AuZn$_{4}$Zr in P6/mmm, No. 191, +1.6% biaxial strain in the (11-20) plane | PET-MAD-S 1.6 (machine-learned potential) | atomic volume: 16.1 Å³/atom